With MACE-MPA-0+D3(BJ) (machine-learned potential), we obtain for Y2O2BrI (P4mm) (remark: doubtful: it relaxed to a cell whose proportions differ from the given one's by over 8%) an elastic stiffness coefficient c44 of 31.76 GPa and a Poisson's ratio from the Hill-averaged bulk and shear moduli of 0.217.
Calculations on cubic Ag3VTe4 (P-43m, no. 215) with AM05 yield an elastic stiffness coefficient c44 of 7.53 GPa, a Poisson's ratio from the Hill-averaged bulk and shear moduli of 0.308, a longitudinal wave velocity of the polycrystalline aggregate of 2.375 km/s, an isotropic aggregate VS of 1.252 km/s and a Debye characteristic temperature from elastic data of 131.8 K.
With PBEsol, we obtain for tetragonal Y2RuZn2 (I4/mmm, no. 139) an elastic stiffness coefficient c44 of 32.98 GPa, a Drude plasma energy ħω_p averaged over directions of 4.524 eV, an ωp (basal plane) of 3.961 eV, a Drude ħω_p (c-axis component) of 5.479 eV, a directionally averaged resistivity–mean free path product of 15.82 10⁻¹⁶ Ω m² and a resistivity–mean free path product in the basal plane of 21.65 10⁻¹⁶ Ω m².
With SevenNet-0 (machine-learned potential), we obtain for hexagonal Y3CoAl3Si2 (P-62m, no. 189) an elastic stiffness coefficient c44 of 36.86 GPa, a Poisson's ratio from the Hill-averaged bulk and shear moduli of 0.353, a longitudinal wave velocity of the polycrystalline aggregate of 5.246 km/s, an isotropic aggregate VS of 2.502 km/s and a Debye characteristic temperature from elastic data of 313.4 K.
Calculations on rhombohedral NaRhSSe (R3m, no. 160) with PET-MAD-S 1.6 (machine-learned potential) yield an elastic stiffness coefficient c44 of 12.94 GPa, a Poisson's ratio from the Hill-averaged bulk and shear moduli of 0.330, a longitudinal wave velocity of the polycrystalline aggregate of 4.384 km/s, an isotropic aggregate VS of 2.208 km/s and a Debye characteristic temperature from elastic data of 274.8 K.
Calculations on hexagonal Zr2TaB6 (P6/mmm, no. 191) with SevenNet-0 (machine-learned potential) yield an elastic stiffness coefficient c44 of 85.43 GPa, a Poisson's ratio from the Hill-averaged bulk and shear moduli of 0.342, a longitudinal wave velocity of the polycrystalline aggregate of 7.024 km/s, an isotropic aggregate VS of 3.446 km/s and a Debye characteristic temperature from elastic data of 536.7 K.
Calculations on tetragonal Pt5Al (P4/mmm, no. 123) with EAM (force field) yield an elastic stiffness coefficient c44 of 67.58 GPa, a Poisson's ratio from the Hill-averaged bulk and shear moduli of 0.384, a longitudinal wave velocity of the polycrystalline aggregate of 4.089 km/s, an isotropic aggregate VS of 1.772 km/s and a Debye characteristic temperature from elastic data of 241.0 K.
Calculations on trigonal SrIrRhS6 (P312, no. 149) with MACE-MPA-0 (machine-learned potential) yield an elastic stiffness coefficient c44 of 16.51 GPa, a Poisson's ratio from the Hill-averaged bulk and shear moduli of 0.382, a longitudinal wave velocity of the polycrystalline aggregate of 3.617 km/s, an isotropic aggregate VS of 1.583 km/s and a Debye characteristic temperature from elastic data of 193.1 K.
With PET-OMAD-S (machine-learned potential), we obtain for hexagonal CaCu2Al3 (P6/mmm, no. 191) an elastic stiffness coefficient c44 of 58.82 GPa, a Poisson's ratio from the Hill-averaged bulk and shear moduli of 0.224, a longitudinal wave velocity of the polycrystalline aggregate of 6.102 km/s, an isotropic aggregate VS of 3.637 km/s and a Debye characteristic temperature from elastic data of 468.6 K.
With PET-MAD-S 1.6 (machine-learned potential), we obtain for trigonal CsRb2I3 (P-3m1, no. 164) an elastic stiffness coefficient c44 of 9.20 GPa, a Poisson's ratio from the Hill-averaged bulk and shear moduli of 0.245, a longitudinal wave velocity of the polycrystalline aggregate of 2.202 km/s, an isotropic aggregate VS of 1.279 km/s and a Debye characteristic temperature from elastic data of 112.4 K.
Calculations on rhombohedral CaLaAsTe (R3m, no. 160) with PET-OMAD-S (machine-learned potential) yield an elastic stiffness coefficient c44 of 34.45 GPa, a Poisson's ratio from the Hill-averaged bulk and shear moduli of 0.268, a longitudinal wave velocity of the polycrystalline aggregate of 3.745 km/s, an isotropic aggregate VS of 2.108 km/s and a Debye characteristic temperature from elastic data of 224.4 K.
Calculations on Cd2Zn3S2Te3 (R3m) with PET-MAD-S 1.6 (machine-learned potential) yield an elastic stiffness coefficient c44 of 17.44 GPa, a Poisson's ratio from the Hill-averaged bulk and shear moduli of 0.323, a longitudinal wave velocity of the polycrystalline aggregate of 3.787 km/s, an isotropic aggregate VS of 1.936 km/s and a Debye characteristic temperature from elastic data of 214.8 K.
Calculations on cubic ZrPdCuSn (F-43m, no. 216) with PBEsol yield an elastic stiffness coefficient c44 of 64.67 GPa and a Poisson's ratio from the Hill-averaged bulk and shear moduli of 0.395.
Calculations on trigonal ordered Cd0.5Hg0.5Se0.25Te0.75 (P3m1, no. 156) with PET-OMat-S (machine-learned potential) yield an elastic stiffness coefficient c44 of 11.23 GPa, a Poisson's ratio from the Hill-averaged bulk and shear moduli of 0.335, a longitudinal wave velocity of the polycrystalline aggregate of 2.856 km/s, an isotropic aggregate VS of 1.423 km/s and a Debye characteristic temperature from elastic data of 145.2 K.
Calculations on tetragonal MnNiCu (I4mm, no. 107) with MACE-MPA-0 (machine-learned potential) (remark: doubtful: the cell is unstable against strain in DFT) yield an elastic stiffness coefficient c44 of 95.09 GPa and a Poisson's ratio from the Hill-averaged bulk and shear moduli of 0.385.
With PET-OMat-S (machine-learned potential), we obtain for rhombohedral GaAl6Sb7 (R3m, no. 160) an elastic stiffness coefficient c44 of 24.85 GPa, a Poisson's ratio from the Hill-averaged bulk and shear moduli of 0.259, an empirically predicted hardness HV of 4.222 GPa, a longitudinal wave velocity of the polycrystalline aggregate of 4.491 km/s, an isotropic aggregate VS of 2.562 km/s and a Debye characteristic temperature from elastic data of 272.3 K.